DFT results

We ran PBE0@PBE on a sheet of 2H-SnS2 (P-3m1) (2 layers) and found that its theoretical band gap is 3.01 eV. When SnS2 (P-3m1) is measured, the band gap is 2.27 eV (monolayer).